Simulation summary

formula; system; method; remark; E_seg^FS, substitutional solute from bulk RuAl to the RuAl fracture surface (negative = bound) [eV]
Cl substituting for Ru at the coincidence interface of RuAl(110) with Ti(0001); one solute atom per 1.26 nm², matched at 10:18 surface cells, rotated by 5.3°, Ti strained by -2.2% and -4.2%; DFT-r2SCAN; "not checked against measurements; an idealized interface, with no sites tried inside the Ti; a lower structure may exist; a lower, rearranged form isn't counted; the conductor would break within itself first"; -4.69